Computed values

We ran rev-vdW-DF2 on cyclo[C(CHCH3)CHCHCHCHCH]_ads → cyclo[C(CHCH2)CHCHCHCHCH]_ads + H_ads at the molybdenum (110) surface and found that its r(C···H) of the scissile bond in the transition structure is 1.52 angstrom, its imaginary frequency of the transition state (magnitude, rigid slab) is 996 cm⁻¹, its total net Bader charge of the adsorbed species in the TS geometry is -1.47 e and its zero-point energy correction to the forward activation energy is -0.14 eV.
We ran rev-vdW-DF2 on the reaction Ni(dmap)2* + O* → Ni(CH3N(CH3)CH2C(CH3)O)(dmap)* + OH* on Ni(111) (dmap: 1-dimethylamino-2-propoxide) and found that its r(C···H) of the scissile bond in the transition structure is 1.57 angstrom, its length of the forming H-O bond in the transition state is 1.11 angstrom, its imaginary frequency of the transition state (magnitude, rigid slab) is 907 cm⁻¹, its total net Bader charge of the adsorbed species in the TS geometry is -0.79 e and its zero-point energy correction to the forward activation energy is -0.19 eV.